- TaNb₂Sn (Ama2, #40): PBE magnetic moment per atom 0.00 μB/atom